When the Sn_Si-C_O associate in low quartz (SiO2) (charge -1, spin 1/2, about C1 symmetry, nucleus: O with 2 Si at 1.60 to 1.64 Å, 2.81 Å from the atom with the most spin) is calculated with HSE, the isotropic hyperfine parameter a for ¹⁷O is -8.67 MHz, the uniaxial hyperfine constant b of the oxygen-17 nucleus (A∥ = a + 2b) is -5.46 MHz, the nuclear quadrupole coupling constant of ¹⁷O is -5.03 MHz, the electric field gradient asymmetry parameter is 0.33, the net unpaired spin inside the atomic Voronoi polyhedron is 0.032 electrons and the net s-electron spin within the atom's projector augmented-wave sphere is 0.001 electrons.
When the H_i-N_O associate in monoclinic HfO2 (P21/c) (charge +1, spin 1/2, on the O site with 3 Hf at a mean 2.08 Å, about C1 symmetry, nucleus: O with 3 Hf at 2.05 to 2.14 Å, 2.7 Å from the atom with the most spin) is calculated with r2SCAN on HSE06 geometries (remark: this charge is never the stable one; in a test radical the isotropic part was over 25% off the all-electron value), the isotropic hyperfine parameter a for ¹⁷O is -8.41 MHz and the uniaxial hyperfine constant b of the oxygen-17 nucleus (A∥ = a + 2b) is -6.25 MHz.